Within PET-OMat-S+D3(BJ) (machine-learned potential), Al6MoO12 (R-3) is found to have a lowest zone-center optical phonon frequency (negative if imaginary) of 208.8 1/cm. Within PBE, Sr2SiCO6 (R32, rhombohedral) (under biaxial strain of +3% in the (0001) plane, other dimensions fixed) is found to have a lowest zone-center optical phonon frequency (negative if imaginary) of 100.6 1/cm. titanium oxide (TiO2) (Fm-3m, cubic) (in the HfO2 lattice) was studied in PET-MAD-S 1.6 (machine-learned potential), where its lowest zone-center optical phonon frequency (negative if imaginary) equals -249.3 1/cm. Within PW91, the Cd-Mn-Bi compound CdMnBi2 (P4/nmm, tetragonal) is found to have a lowest zone-center optical phonon frequency (negative if imaginary) of -27.23 1/cm. Measurements on SiO2 (amorphous) at ambient pressure find an electronic permittivity of 2.25. Within PBEsol, stishovite (SiO2) (P42/mnm) (at 4 GPa) is found to have a lowest zone-center optical phonon frequency (negative if imaginary) of 211.4 1/cm and a mean clamped-ion dielectric constant of 3.449. yttrium neodymium oxide (YNdO3) (P3m1, trigonal) was studied in MACE-MPA-0 (machine-learned potential), where its lowest zone-center optical phonon frequency (negative if imaginary) equals 111.9 1/cm. Cu3Co (Cmmm) was studied in SevenNet-l3i5 (machine-learned potential), where its lowest zone-center optical phonon frequency (negative if imaginary) equals -66.47 1/cm. Al2TaNbO8 (I-4) was studied in SevenNet-l3i5 (machine-learned potential), where its lowest zone-center optical phonon frequency (negative if imaginary) equals 152.2 1/cm.